Simulation summary

PBEsol on HSE06 geometries run on cubic diamond (carbon), substitutional Se dopant (Se(C)), charge +1, spin 1/2, about Cs symmetry, nucleus: C with 4 C at 1.52 to 1.57 Å, 2.45 Å from the atom with the most spin, mean of 2 alike finished: isotropic ¹³C hyperfine coupling constant = 49.1 MHz, dipolar part of the ¹³C hyperfine interaction, (A∥ − A_iso)/2 = 0.72 MHz, Voronoi atomic spin population ρ = 0.024 electrons
PBEsol on HSE06 geometries run on 4H-silicon carbide, Ru interstitial (Ru(i)), 4H polytype, charge +1, spin 1/2, about Cs symmetry, nucleus: C with 4 Si at 1.84 to 2.02 Å and 1 Ru at 2.21 Å, 2.21 Å from the atom with the most spin finished: isotropic ¹³C hyperfine coupling constant = 8.27 MHz, dipolar part of the ¹³C hyperfine interaction, (A∥ − A_iso)/2 = 3.09 MHz, Voronoi atomic spin population ρ = 0.033 electrons